DFT results

We ran HSE06 on Al3GaP4 in P3m1, #156 and found that its computed min. direct gap is 2.74 eV.